DFT results

## surface-fluorinated α-Al2O3(0001), 15.3 F nm⁻², ligand transfer F* + NbCl5 → Cl* + NbFCl4, which hands Cl to a top Al atom (originally bonded to 3 O and 3 F), 1.37 nm² cell
rev-vdW-DF2//r²SCAN+rVV10 results
remark: r2SCAN+rVV10 missed its lab check on barriers; a surface atom is also pulled from its site; the product has a lower form; the products lie above the transition state; the saddle covers only part of the step
overall barrier including desorption (largest rise from any state to a later one): 2.58 eV

## *NH2 + *O → *NH + *OH on Rh(111)
harmonic transition-state theory on RPBE//rev-vdW-DF2 results
lg(kf/s⁻¹) at 200 °C, site-normalised, unit coverages: 1.4
lg(kf/s⁻¹) at 300 °C, site-normalised, unit coverages: 3.4
lg(kf/s⁻¹) at 400 °C, site-normalised, unit coverages: 4.9
log10 of the backward rate constant in site⁻¹ s⁻¹ at 300 °C and unit coverages: 3.7

## amorphous Ga-Zn mixed oxide with a molar Ga-to-Zn ratio of 5:1, Ga atom (bonded to 5 O; 2.69 Å from the defect) at interstitial H (charge -1; as H on metal; nearest metals Ga at 1.7 Å, Ga at 2.0 Å, Ga at 2.2 Å, Ga at 2.7 Å and Ga at 2.9 Å)
DFT (r2SCAN) results
remark: not checked against measurements; a learned potential made the glass; usually not the lowest form at this charge; without the cell's charged background, about 0.2 eV higher per unit of positive charge; with the core hole its sign may differ
Ga 1s binding energy shift without final-state effects, relative to the Ga average in the defect-free film: -0.16 eV
initial-state contribution to the Ga 1s binding energy shift, referenced to the same atom with no defect present: -0.18 eV

## gas-phase reaction Al2Cl6 → 2 AlCl3
a collision-limit estimate on PBE0-D3(BJ) results
remark: not checked against measurements
upper-bound log10 k(p→∞) at 200 °C, with k in s⁻¹: 3.6
upper-bound log10 k(p→∞) at 300 °C, with k in s⁻¹: 6.2
upper-bound log10 k(p→∞) at 400 °C, with k in s⁻¹: 8.0

## Si(100)-(2×1), with one H on each dimer atom, reaction Si-H* + HfCp(OMe)3 → Si-OMe* + HfH(C5H5)(OMe)2 (HfCp(OMe)3 = (cyclopentadienyl)trimethoxohafnium), 1.18 nm² cell, gas at 10 Pa
transition-state theory on ωB97M-V//r²SCAN+rVV10 results
remark: r2SCAN+rVV10 missed its lab check on sticking probabilities; the saddle covers only part of the step
activation energy for reaction out of the adsorbed state from the Arrhenius equation at 250 °C: 0.71 eV
log10 of the first-order rate constant for reaction of the adsorbed species, in s⁻¹, at 250 °C: 4.5
log10 of the rate constant of the reverse reaction in s⁻¹ at 250 °C: 8.7
log10 of the probability of reaction per gas-surface collision at 250 °C: -9.4

## rutile TiO2 with 1 Mg for Ti and 2 interstitial H in 16 formula units, lowest arrangement found, stress-free, space group P-1, the ideal rutile cell's axes a ≤ b, single domain at 0 K and fixed strain
DFT (LDA) results
remark: the same calculation in r2SCAN+rVV10 missed its lab check; the rutile cell can't hold a distortion that may lower it; functionals disagree over twofold along one direction; functionals disagree on whether it's polar; undoped rutile TiO2 comes out much too soft
average total (electronic + ionic) dielectric constant: 137
static dielectric constant along a: 86.0
static permittivity in the b direction: 112
static permittivity εc: 215

## (11-20) surface of α-AlF3, reaction Al* + F* + HNMe2(g) → Al(NMe2)* + HF(g) at a top Al atom (originally bonded to 5 F), 1.39 nm² cell
RPBE//r²SCAN+rVV10 results
remark: not checked against measurements
ΔE of ligand uptake: 1.17 eV

## amorphous Ga2O3, O atom (bonded to 3 Ga; 2.54 Å from the defect) at interstitial H (charge -1; as a hydroxyl; nearest metals Ga at 2.4 Å, Ga at 2.4 Å, Ga at 2.8 Å, Ga at 3.2 Å and Ga at 3.4 Å)
DFT (r2SCAN) results
remark: such values missed their lab check; a learned potential made the glass; metals trap two of the electrons, and in HSE06 such forms are almost never as stable as charge +1; includes a lasting rearrangement of the glass
oxygen-17 quadrupolar coupling C_Q: 5.27 MHz
quadrupolar asymmetry parameter ηQ: 0.49

## H loss from SiH3I* to give SiH2I* and H* on Si-terminated C49-TiSi2(021) (a axis shortest, b axis longest)
harmonic transition-state theory on optB88-vdW//rev-vdW-DF2 results
remark: the same calculation in rev-vdW-DF2 missed its lab check on barriers; it probably has a faster way to split; further bonds break past the saddle
log10 kf(200 °C) in s⁻¹: 12.1
log10 kf(300 °C) in s⁻¹: 12.1
log10 kf(400 °C) in s⁻¹: 12.1
log10 of the backward rate constant in site⁻¹ s⁻¹ at 300 °C and unit coverages: 3.0
log₁₀ of the surface reaction probability per collision from the gas phase at 300 °C: -1.2

## Al3Sc (Pm-3m, #221), aluminum-site iron
DFT (r2SCAN) results
remark: not checked against measurements
solution energy of Fe relative to bulk Fe and bulk Al: 0.48 eV

## surface reaction NBN_ads → BN_ads + N_ads on single-crystal Mo(321)
harmonic transition-state theory on r²SCAN+rVV10//rev-vdW-DF2 results
remark: the same calculation in rev-vdW-DF2 missed its lab check on barriers
log10 kf(200 °C) in s⁻¹: 2.8
log10 kf(300 °C) in s⁻¹: 4.5
log10 kf(400 °C) in s⁻¹: 5.8
log10 of the backward rate constant in site⁻¹ s⁻¹ at 300 °C and unit coverages: 2.5

## gas-phase reaction Ta(N(CH3)2)5 → TaH(N(CH3)2)4 + CH3NCH2
PBE0-D3(BJ) results
remark: not checked against measurements
ΔrH(298 K): 163.3 kJ mol⁻¹
reaction entropy ΔS at T = 298 K and p = 1 bar: 196 J/(mol K)

## V_O in amorphous In-Zn-O (In:Zn = 5:1 at. ratio), 174-atom sample no. 3
DD-PBE0 results
remark: a learned potential made the glass; not checked against measurements; corrected for the glass's own relaxation
long-range Em from the lowest-energy site in the +2 charge state: 1.41 eV

## polar Pca2₁ HfO2 containing Ca on 3.12% of cation sites together with compensating O-site vacancies on 1.56% of O sites, clamped to the polar phase's (001) plane at -2% biaxial strain, in its own lowest orientation, one quasi-random Hf31CaO63 cell
DFT (r2SCAN) results
remark: not checked against measurements
energy referenced to the polar Pca21 film: -24.2 meV per formula unit

## the gas-phase dissociation SnHBr3⁺ → SnBr3⁺ + H
ωB97M-V//ωB97X-D3(BJ) results
remark: not checked against measurements
dissociation energy D_0: 0.97 eV

## gaseous SnCl3(NSi2H6)⁺, doublet, cation of: trichloro(disilylamido)tin
ωB97X-D3(BJ) results
remark: the ion is at best metastable
Sn–Cl distance (center to ligand): 2.252 Å
distance between Sn and N: 2.114 Å
angle subtended at Sn by two Cl atoms: 115 degrees
minimum Cl-Sn-N angle: 101 degrees
max. bond angle Cl-Sn-N: 104 degrees

## CuAl2 (I4/mcm, #140), P_{i} diffusion, at the highest saddle for diffusion along [001], P next to 5 Al and 4 Cu
DFT (r2SCAN) results
energy ħω of the lower of the two P modes transverse to the diffusion path (frozen lattice): 36 meV
higher P vibrational frequency ħω normal to the jump path in a rigid host lattice: 42 meV

## AlN(0001) with 0.75 ML OH and 0.25 ML H2O on the top-layer Al sites, etch step *Al + *OH + HF(g) + HF(g) → *Al-F + HF(g) + H2O(g) (HF turning OH into H2O, with a second HF as the proton's relay), 1.00 nm² cell
r²SCAN+rVV10 results
remark: not checked against measurements; the polar slab has an unscreened field; the surface is metastable, as it has a lower form
E(separated products) − E(separated reactants) at the best site found: -0.52 eV

## gaseous P(tBu)⁻, doublet, anion of: (tert-butyl)phosphorus
ωB97X-D3(BJ) results
P–C distance (center to ligand): 1.899 Å

## isolated MgO(110) slab of 16 cation planes built from the B1 (Fm-3m) phase, bare
r²SCAN+rVV10 results
remark: this method missed its lab check
cation layer 7–8 spacing change vs. bulk (layer 1 at surface, avg. of both sides): -0.1 %
cation layer 8–9 spacing change vs. bulk (layer 1 at surface, avg. of both sides): 0.1 %

## SiH(GeH3)2-GeH3 + CH3C(O)OOH reaction in water (Si-Ge bond oxidation, cluster model of SiGe), 3 further explicit waters, etchant at 1 mol/L, multistep oxidation
r²SCAN-D4/SMD//B3LYP-D4 results
remark: this method missed its lab check
relative Gibbs energy of the pre-reactive complex (25 °C, separated reactants as zero): 23.4 kJ mol⁻¹
free energy of TS1 with respect to the isolated reactants at 25 °C (Si–O formation with 2 H transfers): 83.9 kJ mol⁻¹
ΔG of the adduct intermediate with respect to the separate reactants at 25 °C: 82.2 kJ mol⁻¹
Gibbs energy of the second transition state relative to the separated reactants (Ge-O forms, Si-Ge breaks, O-O breaks and 2 H transfers, 25 °C): 76.6 kJ/mol
ΔG of the product complex vs. separated reactants (25 °C): -375.9 kJ mol⁻¹

## Ru (P63/mmc, #194), H interstitial at the 1/3⟨11-20⟩(0001) edge dislocation, Burgers vector 1/3⟨11-20⟩, line along ⟨1-100⟩, glide plane (0001), one defect per 9.3 Å of line
DFT (PBEsol) results
dNN(H) in the bulk: 1.92 Å
Löwdin partial charge of H in bulk material: -0.12 e

## a shorted capacitor of tetragonal (P4mm) PbTiO3 (001) between RuO2-ended SrRuO3(001) electrodes, 17 cation planes thick, ending in PbO, at -2% biaxial strain, cubic perovskite SrRuO3 strained to fit the film, abrupt single-domain model, planes counted from the interface that the polarization points away from
r²SCAN+rVV10 results
remark: not checked against measurements
Fermi-level density of states of cation layer 7: 3.2e-07 per eV per cation
Fermi-level density of states of cation layer 8: 2.9e-07 per eV per cation
Fermi-level density of states of cation layer 9: 1.3e-06 per eV per cation
Fermi-level density of states of cation layer 10: 2e-06 per eV per cation
Fermi-level density of states of cation layer 11: 1.5e-05 per eV per cation
Fermi-level density of states of cation layer 12: 6.8e-05 per eV per cation

## Pd2Si (P-62m), interstitial O, under 1 bar each of H2O and H2, if no compound forms
DFT (r2SCAN) results
remark: not checked against measurements
log10 of the equilibrium concentration of dissolved O in atoms per host atom at 100 °C: -24.7
log10 of the equilibrium concentration of dissolved O in atoms per host atom at 400 °C: -14.3
log10 of the equilibrium concentration of dissolved O in atoms per host atom at 800 °C: -9.3

## amorphous In-Ga-Zn oxide (In:Ga:Zn = 1:3:2), O atom (bonded to 3 Ga; 2.73 Å from the defect) at an O vacancy holding one H (charge -1; as H on metal; the missing O was bonded to 1 In, 1 Ga and 1 Zn; nearest metals Zn at 1.8 Å, In at 2.3 Å, Ga at 2.8 Å, Zn at 3.2 Å and Ga at 3.5 Å)
DFT (r2SCAN) results
remark: not checked against measurements; a learned potential made the glass; metals trap two of the electrons, and in HSE06 such forms are almost never as stable as charge +1; includes a lasting rearrangement of the glass; without the cell's charged background, about 0.2 eV higher per unit of positive charge; with the core hole its sign may differ
O 1s binding energy shift without final-state effects, relative to the O average in the defect-free film: 0.91 eV
initial-state contribution to the O 1s binding energy shift, referenced to the same atom with no defect present: 0.21 eV

## C54 TiSi2(001) / about 5 Å of melt-quenched TaN / C54 TiSi2(001) junction, mean of 3 small samples, listed from the bottom up, close-packed rows parallel, with a the shortest axis and c the longest
DFT (r2SCAN) results
remark: this method missed its lab check; a learned potential made the glass; the film is partly ordered; the film has reacted with the leads
rigid work of separation at the weakest rigid cut: 3.72 J/m^2

## hydrogenated amorphous silicon carbonitride (SiCN:H) with 39% H (modelled as Si36N22C28H54), reaction Si-CH3 + HCl → Si-Cl + CH4 of one molecule with one Si-CH3 bond, at one 1.87 Å bond picked as typical, with the attacked Si bonded to 4 C, and the leaving C to 3 H and 1 Si at angles of 111°, 111° and 112° to the bond
r²SCAN+rVV10 results
remark: this method missed its lab check on reaction energies; the glass is a bond-switching model
ΔGr (byproduct removed to the gas phase, T = 25 °C, pi = 1 bar for every gas): -1.24 eV
ΔGr (byproduct removed to the gas phase, T = 400 °C, pi = 1 bar for every gas): -1.21 eV
ΔGr (byproduct removed to the gas phase, T = 900 °C, pi = 1 bar for every gas): -1.15 eV

## HfZrO4 (Pc), vacancy of Hf, an ordered alloy, in its lowest form at each charge
DD-r²SCAN results
remark: not checked against measurements
lowest eigenvalue of the elastic dipole tensor in charge state -4, with the Fermi level at the VBM (positive for lattice expansion): 6.3 eV
intermediate principal component of the defect elastic dipole in charge state -4, Fermi energy at the valence-band maximum, positive for a defect that expands the host: 20.1 eV
most positive principal value of the elastic dipole tensor for charge state -4, Fermi level pinned at the VBM (positive for an expansive defect): 21.0 eV

## coincidence interface of Rh(111) with TiN(001), matched at 16:11 surface cells, rotated by 4.3°, TiN strained by 2.4% and -0.8%
RPBE results
remark: the same calculation in r2SCAN missed its lab check; an idealized interface
work of adhesion, Wad: 1.41 J/m^2

## a Si dangling bond (backed by two Ge and one Si) near the interface of HfO2/SiO2 on Si0.75Ge0.25(001) strained to Si, 0.6 Å into the Si0.75Ge0.25 from interface 4, the lower (001) face of Si0.75Ge0.25 against SiO2, total charge +1, reaction: Si-H + H in a bond of the channel → bare Si + H2
HISS results
remark: one path at one site in one model; an end point may not be fully relaxed; the same calculation in HSE06 missed its lab check
forward activation energy: 0.88 eV

## GaN(10-10), with one NH2 on each top Ga and one H on each top N, reaction N-H* + Hf(NMe2)4 → N-Hf(NMe2)3* + HNMe2 (first ligand exchange), 0.99 nm² cell
r²SCAN+rVV10 results
Bader charge of the reacting H atom at the transition state: 0.46 e
Bader charge of the reacting Hf atom at the transition state: 2.52 e

## isolated Ru adatom on W(110) with 25% Bi in the top layer
r²SCAN+rVV10 results
remark: not checked against measurements; the adatom is metastable, as it's lower once it enters or rearranges the surface; it may sink or react before it hops; probably depends on the cell's size; the added element's arrangement is assumed
Ea for hopping along the fast-diffusion direction: 1.322 eV
Ea (exchange mechanism, adatom with surface atom): 0.128 eV